First-principles data

Fm-3m RbF(100) on P21/c ZnAs2(100) / r2SCAN+rVV10 with HSE06 band edges / VBM of RbF relative to ZnAs2 -5.06 eV / CBM of RbF relative to ZnAs2 1.80 eV
I4/mmm In(001) on P42/n Nb3Si(100) / r2SCAN+rVV10 / work of separation per unit area 2.55 J/m^2 / closest atomic contact across the interface 2.65 Å / contact potential across the interface 0.451 eV
F-43m GaAs (111)B grown on R-3m MgAl2Se4 (0001) / r2SCAN+rVV10 with HSE06 band edges / VBM of GaAs relative to MgAl2Se4 1.78 eV / CBM of GaAs relative to MgAl2Se4 1.12 eV
TiN(001) on Sr-ended SrZrO3(101) (orthorhombic perovskite structure) / r2SCAN+rVV10 with HSE06 band edges / n-SBH 0.492 eV
I4/mmm In (110) on a Fm-3m RbI (100) substrate, coincidence cell 2 / r2SCAN+rVV10 (remark: this method failed a lab check: work of separation) / work of separation per unit area 0.308 J/m^2
P4/nmm BiOCl (001) grown on F-43m ZnTe (100) / r2SCAN+rVV10 with HSE06 band edges / VBM of BiOCl relative to ZnTe -3.43 eV / CBM of BiOCl relative to ZnTe -2.10 eV
tetragonal ScZr2Ti2Os5 (space group P4/mmm, tetragonal) / DFT (r2SCAN) / theoretical density 13.10 g/cc / E_hull (compound itself excluded from the hull) 38 meV per atom / cohesive energy per atom 7.14 eV/atom / N(EF) 0.23 per eV per atom
Fm-3m NaCl (100) on a Fm-3m MnSe (100) substrate / r2SCAN+rVV10 / work of separation per unit area 0.601 J/m^2 / closest atomic contact across the interface 2.87 Å / interface dipole -1.24 eV